With DFT-r2SCAN, we obtain for the point defect O_i[0] in Si6 Ti9 V1 (space group P312) (32-atom supercell) a largest atomic shift in the host crystal of 0.072 Å.

Calculations on the point defect O_i[0] in Na1 O6 Sr1 Ta2 (space group Cmmm) (30-atom supercell) with DFT-r2SCAN yield a largest atomic shift in the host crystal of 0.680 Å.

Calculations on the point defect F_i[0] in Se4 Ta1 W1 (space group P-6m2) (24-atom supercell) with r2SCAN+rVV10 yield a largest atomic shift in the host crystal of 0.568 Å.

With DFT-r2SCAN, we obtain for the point defect Kr_i[0] in Cl6 Fr2 In1 Li1 (space group Fm-3m) (40-atom supercell) a largest atomic shift in the host crystal of 0.597 Å.

With DFT-r2SCAN, we obtain for the point defect Au_i[0] in Ac1 As1 Au1 H1 (space group P3m1) (32-atom supercell) a largest atomic shift in the host crystal of 0.433 Å.

Calculations on a neutral La vacancy in Mg2LaZn4 (space group I4/mmm) (28-atom cell) with DFT-r2SCAN yield a largest atomic shift in the host crystal of 0.338 Å.

Calculations on a neutral Cs interstitial in Cs2HgI4 (space group P21) (28-atom cell) with DFT-PBEsol yield a largest atomic shift in the host crystal of 2.109 Å.

With DFT-PBEsol, we obtain for a neutral Y interstitial in Y3Sb (space group P1) (32-atom cell) a largest atomic shift in the host crystal of 1.298 Å.

Calculations on the point defect Ag_i[0] in Ag7 Sr1 Zn5 (space group C2) (26-atom supercell) with DFT-r2SCAN yield a largest atomic shift in the host crystal of 1.436 Å.

With DFT-r2SCAN, we obtain for a neutral Sn interstitial in Sr5Sn3 (space group Fmmm) (32-atom cell) a largest atomic shift in the host crystal of 0.996 Å.

Calculations on the point defect Cd_i[0] in Cd2 Mg1 Se1 Te2 (space group C2) (24-atom supercell) with DFT-PBEsol (remark: doubtful: the result may have an error that comes from the set-up or the analysis) yield a largest atomic shift in the host crystal of 3.324 Å.

With DFT-r2SCAN, we obtain for the point defect O_i[0] in Ba3 Bi2 Na3 Sb1 (space group P31m) (27-atom supercell) a largest atomic shift in the host crystal of 0.254 Å.

Calculations on the point defect He_i[0] in Al2 Nb1 O8 Ta1 (space group Cm) (36-atom supercell) with DFT-HSE06 yield a largest atomic shift in the host crystal of 0.038 Å.

Calculations on the point defect O_i[0] in Ba6 N2 P1 (space group P-1) (36-atom supercell) with DFT-r2SCAN yield a largest atomic shift in the host crystal of 1.099 Å.

With DFT-r2SCAN, we obtain for a neutral La interstitial in Mg4La3 (space group I4/mmm) (35-atom cell) a largest atomic shift in the host crystal of 0.581 Å.

With DFT-r2SCAN, we obtain for the point defect Sb_i[0] in As1 La1 Sb1 Y1 (space group R3m) (28-atom supercell) a largest atomic shift in the host crystal of 3.209 Å.